Simulation summary

Formula	Theory	Remark	Reaction energy (each species adsorbed separately) [eV]
loss of one H atom from adsorbed Hf(NH)I2 to the Hf/N-terminated HfN(100) surface, leaving HfNI2* and H*	RPBE//rev-vdW-DF2	this method puts whole depositions too far uphill; the program warned about an electronic state	-0.07